Simulation summary

| Formula | Space group | Case | Method | Remark | Transition level above valence band (+1/0) [eV] | Transition level below conduction band (+1/0) [eV] |
|---|---|---|---|---|---|---|
| α-quartz SiO2 | P3221 | Al on Si's site next to Ge on Si's site, net spin 2 μB at charge +1 and 1 μB at charge 0, in a metastable form at charge +1 | HSE | the pair isn't bound at some charges | 0.05 | 7.77 |